DFT results

formula & case & theory & remark & electronic part (gas phase) of the Gibbs activation barrier at 25 °C [kJ mol⁻¹] & solvation part of ΔG$_{act}$ (continuum model, T = 25 °C) [kJ mol⁻¹] & zero-point correction to the Gibbs free energy barrier at 25 °C [kJ mol⁻¹] & ΔH‡_thermal (25 °C, excl. ZPE) [kJ mol⁻¹] & -TΔS term in the Gibbs free energy barrier at 25 °C [kJ mol⁻¹] \\
\hline
Si-N bond breaking by H$_{3}$PO$_{4}$ (aqueous, SiO_xN_y cluster model Si(OSiH$_{3}$)$_{2}$(OH)-NHSiH$_{3}$) & with 3 extra explicit water molecules and 1 M etchant, via an associative route & ωB97M-V/SMD//B3LYP-D4 & this method missed its lab check; ωB97M-V's Si-N barriers are far below those from measured etch rates & -66.5 & 30.8 & 14.1 & -2.6 & 63.8 \\
Ge–Ge bond cleavage in Ge(SiH$_{3}$)$_{2}$(OH)-GeH$_{3}$ (SiGe cluster model) by H2O in aqueous solution & in neat water with 3 additional explicit waters, associative route & ωB97M-V/SMD//B3LYP-D4 & this method missed its lab check; ωB97M-V's barriers for Ge and SiGe are far above those from measured etch rates & 130.7 & -33.8 & 1.7 & -3.1 & 49.8 \\
Si(OSiH$_{3}$)$_{2}$(OH)-NHSiH$_{3}$ + OH⁻ reaction in water (Si–N cleavage, silicon oxynitride cluster model) & with 3 extra explicit water molecules and 1 M etchant, via an associative route & ωB97M-V/SMD//B3LYP-D4 & this method missed its lab check; ωB97M-V's Si-N barriers are far below those from measured etch rates & 17.6 & 22.0 & -3.3 & -7.2 & 17.8 \\
water-mediated Ge–F bond cleavage in aqueous [GeF$_{4}$–F]⁻ & in neat water with 3 additional explicit waters, associative route & ωB97M-V/SMD//B3LYP-D4 & this method missed its lab check & 12.1 & 52.6 & -4.5 & -1.7 & 3.1 \\
Si–O bond cleavage by H$_{3}$PO$_{4}$ in the low-k organosilicate cluster model Si(CH$_{3}$)(OH)$_{2}$-OH in aqueous solution & with 3 extra explicit water molecules and 1 M etchant, via an associative route & ωB97M-V/SMD//B3LYP-D4 & this method missed its lab check & -95.7 & 104.4 & 8.9 & -4.6 & 62.0 \\
HBr attack on an Al(OH)$_{2}$(H$_{2}$O)-NHAl(OH)$_{2}$(H$_{2}$O) cluster representing AlN with Al–N bond rupture in aqueous medium & adduct-free direct pathway, 1 M etchant as a preformed complex, 3 added explicit waters & ωB97M-V/SMD//B3LYP-D4 & this method missed its lab check; the metal has fewer neighbors than in many solids, so may react far more easily than its film; the metal may hold too few waters; ωB97M-V's barriers on metals are below measured ones; forms with a further bridge, which can be much lower, were left out & 41.8 & 42.3 & -13.6 & 2.1 & -4.6 \\
oxidation of the Ge-Si bond in the SiGe cluster model GeH(GeH$_{3}$)(SiH$_{3}$)-SiH$_{3}$ by aqueous peracetic acid & oxidation by a one-step mechanism, 1 mol dm⁻³ etchant, 3 explicit water molecules added & ωB97M-V/SMD//B3LYP-D4 & this method missed its lab check; ωB97M-V's barriers for Ge and SiGe are far above those from measured etch rates & 93.7 & -40.0 & 1.2 & 0.1 & 55.3 \\
the aqueous cleavage of the Si-O bond of Si(OH)-O at a corner of the cube Si8O12, whose other corners bear H (a cluster model of SiO2) by HF2⁻ & 3 further explicit waters, etchant at 1 mol/L, associative path & ωB97M-V/SMD//B3LYP-D4 & this method missed its lab check & -93.7 & 76.8 & 9.4 & -0.9 & 59.7 \\
the aqueous cleavage of the Hf-O bond of Hf(OH)2F-OHf(OH)3 (a cluster model of HfO2) by water & 3 further explicit waters, in pure water, hydrolysis & ωB97M-V/SMD//B3LYP-D4 & this method missed its lab check; the metal has fewer neighbors than in many solids, so may react far more easily than its film; the metal may hold too few waters; ωB97M-V's barriers on metals are below measured ones; forms with a further bridge, which can be much lower, were left out & 102.1 & -46.1 & -1.4 & -3.6 & 8.4 \\
aqueous cleavage of the Si-Ge bond of Si(OSiH3)(GeH3)2-GeH3 (a cluster model of SiGe under its native oxide) by HF & with 3 extra explicit water molecules and 1 M etchant, via an associative route & ωB97M-V/SMD//B3LYP-D4 & this method missed its lab check; ωB97M-V's barriers for Ge and SiGe are far above those from measured etch rates & 87.2 & -66.8 & 3.9 & 1.3 & 50.1 \\
oxidation of the Ge–H bond in GeH$_{3}$-H by HO$_{2}$⁻ in water & oxidation by a one-step mechanism, 1 mol dm⁻³ etchant, 3 explicit water molecules added & ωB97M-V/SMD//B3LYP-D4 & this method missed its lab check; probably too high, as this functional overestimates saddles with a long O-O bond; ωB97M-V's barriers for Ge and SiGe are far above those from measured etch rates & 88.1 & 17.6 & -3.7 & 1.7 & 35.7 \\
aqueous oxidation of the Si-Si bond of SiH3-SiH3 (a cluster model of silicon) by H2O2 with HF & 1 mol dm⁻³ preassociated etchant, 3 further water molecules treated explicitly, oxidation in one elementary step & ωB97M-V/SMD//B3LYP-D4 & this method missed its lab check & 111.6 & -21.7 & -3.5 & -0.4 & 47.3 \\
combined attack of HF and H$_{3}$O⁺ on a Si(OSiH$_{3}$)(OH)$_{2}$-OH cluster representing SiO$_{2}$ with Si–O bond rupture in aqueous medium & 1 M pre-complexed etchant, +3 explicit H2O, associative route & ωB97M-V/SMD//B3LYP-D4 & this method missed its lab check & -37.4 & 26.9 & 16.0 & -3.4 & 61.6 \\
breaking of the Si-N bond of the SiN_x model cluster Si(OH)$_{3}$-NH$_{2}$ by the HF/H$_{3}$O⁺ pair in water & 1 M pre-complexed etchant, +3 explicit H2O, associative route & ωB97M-V/SMD//B3LYP-D4 & this method missed its lab check; ωB97M-V's Si-N barriers are far below those from measured etch rates & 76.9 & -37.9 & -10.8 & 2.5 & -6.1 \\
oxidation of the Si–H bond in SiF$_{3}$-H by peracetic acid in aqueous solution & 3 more waters included explicitly, 1 mol dm⁻³ etchant, oxidation proceeds stepwise & ωB97M-V/SMD//B3LYP-D4 & this method missed its lab check; B3LYP-D4 and ωB97M-V disagree, so the saddle may be misplaced; probably too high, as this functional overestimates saddles with a long O-O bond & 48.4 & -27.0 & 0.9 & -0.8 & 52.7 \\
Si–C bond cleavage in the SiC or SiCO cluster model Si(CH$_{2}$SiH$_{3}$)(OH)$_{2}$-CH$_{2}$SiH$_{3}$ by OH⁻ in aqueous solution & with 3 extra explicit water molecules and 1 M etchant, via an associative route & ωB97M-V/SMD//B3LYP-D4 & this method missed its lab check & 55.9 & 51.1 & 0.1 & -3.6 & 7.4 \\
the aqueous cleavage of the Si-Si bond of Si(OSiH3)3-SiH3 (a cluster model of silicon under its native oxide) by HF & 3 further explicit waters, etchant at 1 mol/L, associative path & ωB97M-V/SMD//B3LYP-D4 & this method missed its lab check & 116.6 & -82.5 & 6.7 & -1.9 & 61.0 \\
the aqueous cleavage of the Ge-N bond of Ge(OH)3-NHGe(OH)3 (a cluster model of the oxidised surface of a nitride of Ge) by HF with H3O⁺ & 3 further explicit waters, etchant at 1 mol/L, its parts already together, associative path & ωB97M-V/SMD//B3LYP-D4 & this method missed its lab check & 35.7 & 5.4 & -7.6 & 0.0 & -0.4 \\
HF attack on a Si(OSiH$_{3}$)(OH)$_{2}$-OSiH$_{3}$ cluster representing SiO$_{2}$ with Si–O bond rupture in aqueous medium & with 2 extra explicit water molecules and 1 M etchant, via an associative route & ωB97M-V/SMD//B3LYP-D4 & this method missed its lab check & -13.4 & 7.2 & 12.7 & -5.8 & 64.3 \\
Si–H bond cleavage in the silicon cluster model SiH(SiH$_{3}$)$_{2}$-H by OH⁻ in aqueous solution & with 3 extra explicit water molecules and 1 M etchant, via an associative route & ωB97M-V/SMD//B3LYP-D4 & this method missed its lab check & -50.0 & 56.9 & 5.5 & -2.5 & 55.8 \\
aqueous cleavage of the Ge-H bond of GeH(GeH3)2-H (a cluster model of germanium) by F⁻ with NH4⁺ & adduct-free direct pathway, 1 M etchant as a preformed complex, 3 added explicit waters & ωB97M-V/SMD//B3LYP-D4 & this method missed its lab check; ωB97M-V's barriers for Ge and SiGe are far above those from measured etch rates & 118.8 & -6.3 & -11.5 & 4.4 & 43.7 \\
the aqueous cleavage of the Ge-Si bond of Ge(SiH3)(OH)2-SiH3 (a cluster model of SiGe) by HF2⁻ & 3 further explicit waters, etchant at 1 mol/L, associative path & ωB97M-V/SMD//B3LYP-D4 & this method missed its lab check; ωB97M-V's barriers for Ge and SiGe are far above those from measured etch rates & -43.1 & 108.3 & 8.5 & -3.4 & 61.3 \\
Si–O bond cleavage in Si(OH)$_{2}$F-OSi(OH)$_{3}$ (SiO$_{2}$ cluster model) by HF with acetic acid in aqueous solution & 1 M pre-complexed etchant, +3 explicit H2O, associative route & ωB97M-V/SMD//B3LYP-D4 & this method missed its lab check & -41.7 & 2.2 & 7.0 & -6.1 & 72.6 \\
the aqueous cleavage of the Si-O bond of Si(OH)3-OSi(OH)3 (a cluster model of SiO2) by HF2⁻ with NH4⁺ & 3 further explicit waters, etchant at 1 mol/L, its parts already together, associative path & ωB97M-V/SMD//B3LYP-D4 & this method missed its lab check & 28.2 & -6.2 & 10.9 & -3.4 & 7.1 \\